First-principles data

At the DFT-r2SCAN level, tetragonal CuBa2O4 (No. 139) shows a colour CIELAB (L*) of 69, a colour CIELAB (a*) of 2, a colour CIELAB (b*) of -2 and a colour CIELAB (C*) of 3.
According to r2SCAN+rVV10, trigonal Bi2Se (No. 164) has a colour CIELAB (L*) of 85, a colour CIELAB (a*) of -5, a colour CIELAB (b*) of -2 and a colour CIELAB (C*) of 6.
At the DFT-r2SCAN level, MgIn2Ga2 (P4/mbm) shows a colour CIELAB (L*) of 94, a colour CIELAB (a*) of 0.00, a colour CIELAB (b*) of -1 and a colour CIELAB (C*) of 1.
According to DFT-r2SCAN, orthorhombic Bi2Pd8S (No. 71) has a colour CIELAB (L*) of 79, a colour CIELAB (a*) of 1, a colour CIELAB (b*) of 8 and a colour CIELAB (C*) of 9.